Simulation summary

[r²SCAN] U3Fe2C5 (I4/mmm): unscreened Drude ħω_p = 2.47 eV, minimum unscreened plasma energy over polarizations = 1.21 eV, lowest volume plasmon energy E_p = 17.93 eV, percentage of solar radiation absorbed by an opaque slab = 49 %, T_lum (film thickness 10 nm) = 27 %, spectral width of the hyperbolic regime = 0.00 eV
[r²SCAN] α-Ta5Si3: unscreened Drude ħω_p = 2.61 eV, minimum unscreened plasma energy over polarizations = 2.46 eV, lowest volume plasmon energy E_p = 21.44 eV, percentage of solar radiation absorbed by an opaque slab = 44 %, T_lum (film thickness 10 nm) = 20 %, spectral width of the hyperbolic regime = 0.00 eV
[r²SCAN] Mg12Nd (I4/mmm): unscreened Drude ħω_p = 4.29 eV, minimum unscreened plasma energy over polarizations = 3.59 eV, lowest volume plasmon energy E_p = 11.02 eV, plasmonic figure of merit −ε′/ε″ at 633 nm = 1.1, percentage of solar radiation absorbed by an opaque slab = 24 %, T_lum (film thickness 10 nm) = 17 %
[r²SCAN] Sc7In3N2 (Cmmm): unscreened Drude ħω_p = 2.09 eV, minimum unscreened plasma energy over polarizations = 1.76 eV, lowest volume plasmon energy E_p = 14.00 eV, percentage of solar radiation absorbed by an opaque slab = 52 %, T_lum (film thickness 10 nm) = 26 %, spectral width of the hyperbolic regime = 0.00 eV
[r²SCAN] Y2Pd3GaSn4 (P-4m2): unscreened Drude ħω_p = 3.85 eV, minimum unscreened plasma energy over polarizations = 2.26 eV, lowest volume plasmon energy E_p = 13.82 eV, percentage of solar radiation absorbed by an opaque slab = 44 %, T_lum (film thickness 10 nm) = 21 %, spectral width of the hyperbolic regime = 0.00 eV
[r²SCAN] AuCu4La2Si3 (P-4m2): unscreened Drude ħω_p = 4.27 eV, minimum unscreened plasma energy over polarizations = 3.37 eV, lowest volume plasmon energy E_p = 14.04 eV, plasmonic figure of merit −ε′/ε″ at 633 nm = 0.14, percentage of solar radiation absorbed by an opaque slab = 42 %, T_lum (film thickness 10 nm) = 30 %
[r²SCAN] AlGaAg2La (P4/nmm): unscreened Drude ħω_p = 4.78 eV, minimum unscreened plasma energy over polarizations = 3.76 eV, lowest volume plasmon energy E_p = 11.76 eV, plasmonic figure of merit −ε′/ε″ at 633 nm = 0.62, percentage of solar radiation absorbed by an opaque slab = 36 %, T_lum (film thickness 10 nm) = 34 %
[r2SCAN+rVV10] BiY6P2Se3 (C2/m): unscreened Drude ħω_p = 3.15 eV, minimum unscreened plasma energy over polarizations = 2.42 eV, lowest volume plasmon energy E_p = 16.50 eV, percentage of solar radiation absorbed by an opaque slab = 59 %, T_lum (film thickness 10 nm) = 62 %, spectral width of the hyperbolic regime = 0.00 eV
[r²SCAN] InNi2As (Pbcm): unscreened Drude ħω_p = 4.61 eV, minimum unscreened plasma energy over polarizations = 4.22 eV, lowest volume plasmon energy E_p = 15.92 eV, plasmonic figure of merit −ε′/ε″ at 633 nm = 0.32, percentage of solar radiation absorbed by an opaque slab = 37 %, T_lum (film thickness 10 nm) = 31 %
[r²SCAN] Hf2ScYP4 (P2/m): unscreened Drude ħω_p = 5.24 eV, minimum unscreened plasma energy over polarizations = 5.05 eV, lowest volume plasmon energy E_p = 18.38 eV, percentage of solar radiation absorbed by an opaque slab = 52 %, T_lum (film thickness 10 nm) = 45 %, spectral width of the hyperbolic regime = 0.00 eV
[r²SCAN] GaAuCu2 (P4/mmm): unscreened Drude ħω_p = 8.63 eV, minimum unscreened plasma energy over polarizations = 8.24 eV, lowest volume plasmon energy E_p = 13.37 eV, plasmonic figure of merit −ε′/ε″ at 633 nm = 0.91, percentage of solar radiation absorbed by an opaque slab = 23 %, T_lum (film thickness 10 nm) = 31 %
[r²SCAN] Pd4Ni2As3 (Amm2): unscreened Drude ħω_p = 3.97 eV, minimum unscreened plasma energy over polarizations = 3.77 eV, lowest volume plasmon energy E_p = 16.79 eV, plasmonic figure of merit −ε′/ε″ at 633 nm = 0.13, percentage of solar radiation absorbed by an opaque slab = 43 %, T_lum (film thickness 10 nm) = 27 %
[r²SCAN] Mg3RhGa4 (C2/m): unscreened Drude ħω_p = 4.92 eV, minimum unscreened plasma energy over polarizations = 4.07 eV, lowest volume plasmon energy E_p = 13.99 eV, plasmonic figure of merit −ε′/ε″ at 633 nm = 0.28, percentage of solar radiation absorbed by an opaque slab = 33 %, T_lum (film thickness 10 nm) = 20 %
[r²SCAN] Cu2Ca2As3 (Cmcm): unscreened Drude ħω_p = 2.71 eV, minimum unscreened plasma energy over polarizations = 1.57 eV, lowest volume plasmon energy E_p = 15.19 eV, percentage of solar radiation absorbed by an opaque slab = 60 %, T_lum (film thickness 10 nm) = 51 %, spectral width of the hyperbolic regime = 0.00 eV
[r2SCAN+rVV10] La5NSe4 (I4/mmm): unscreened Drude ħω_p = 3.90 eV, minimum unscreened plasma energy over polarizations = 2.90 eV, lowest volume plasmon energy E_p = 2.00 eV, energy width of the transparent range above the plasmon = 0.00 eV, plasmonic figure of merit −ε′/ε″ at 633 nm = 0.22, percentage of solar radiation absorbed by an opaque slab = 53 %
[r²SCAN] Pt3NiSr2Sb4 (P-4m2): unscreened Drude ħω_p = 3.97 eV, minimum unscreened plasma energy over polarizations = 2.88 eV, lowest volume plasmon energy E_p = 13.96 eV, plasmonic figure of merit −ε′/ε″ at 633 nm = 0.28, percentage of solar radiation absorbed by an opaque slab = 43 %, T_lum (film thickness 10 nm) = 41 %
[r²SCAN] La5PdGa2 (Pbam): unscreened Drude ħω_p = 1.92 eV, minimum unscreened plasma energy over polarizations = 1.70 eV, lowest volume plasmon energy E_p = 11.64 eV, plasmonic figure of merit −ε′/ε″ at 633 nm = 0.27, percentage of solar radiation absorbed by an opaque slab = 39 %, T_lum (film thickness 10 nm) = 25 %
[r²SCAN] Ni2W (Immm): unscreened Drude ħω_p = 5.32 eV, minimum unscreened plasma energy over polarizations = 3.68 eV, lowest volume plasmon energy E_p = 17.18 eV, percentage of solar radiation absorbed by an opaque slab = 39 %, T_lum (film thickness 10 nm) = 14 %, spectral width of the hyperbolic regime = 0.05 eV
[r²SCAN] Ta3InS6 (P6_3/mcm): unscreened Drude ħω_p = 2.67 eV, minimum unscreened plasma energy over polarizations = 0.99 eV, lowest volume plasmon energy E_p = 1.08 eV, energy width of the transparent range above the plasmon = 0.84 eV, percentage of solar radiation absorbed by an opaque slab = 71 %, T_lum (film thickness 10 nm) = 66 %
[r²SCAN] ScTi2AlN (P4/mmm): unscreened Drude ħω_p = 3.54 eV, minimum unscreened plasma energy over polarizations = 3.36 eV, lowest volume plasmon energy E_p = 14.95 eV, percentage of solar radiation absorbed by an opaque slab = 50 %, T_lum (film thickness 10 nm) = 22 %, spectral width of the hyperbolic regime = 0.00 eV
[r²SCAN] Pd2La2Ge (C2/c): unscreened Drude ħω_p = 1.58 eV, minimum unscreened plasma energy over polarizations = 1.08 eV, lowest volume plasmon energy E_p = 11.99 eV, percentage of solar radiation absorbed by an opaque slab = 46 %, T_lum (film thickness 10 nm) = 25 %, spectral width of the hyperbolic regime = 0.00 eV
[r²SCAN] PdIrCo (Pmmn): unscreened Drude ħω_p = 5.01 eV, minimum unscreened plasma energy over polarizations = 4.34 eV, plasmonic figure of merit −ε′/ε″ at 633 nm = 0.52, percentage of solar radiation absorbed by an opaque slab = 27 %, T_lum (film thickness 10 nm) = 13 %, spectral width of the hyperbolic regime = 0.00 eV
[r²SCAN] GaCo4Fe3 (P4/mmm): unscreened Drude ħω_p = 5.74 eV, minimum unscreened plasma energy over polarizations = 5.62 eV, lowest volume plasmon energy E_p = 16.10 eV, plasmonic figure of merit −ε′/ε″ at 633 nm = 0.11, percentage of solar radiation absorbed by an opaque slab = 39 %, T_lum (film thickness 10 nm) = 19 %
[r²SCAN] BaGa3Al4 (P4/mmm): unscreened Drude ħω_p = 4.48 eV, minimum unscreened plasma energy over polarizations = 2.23 eV, lowest volume plasmon energy E_p = 12.81 eV, plasmonic figure of merit −ε′/ε″ at 633 nm = 0.10, percentage of solar radiation absorbed by an opaque slab = 35 %, T_lum (film thickness 10 nm) = 16 %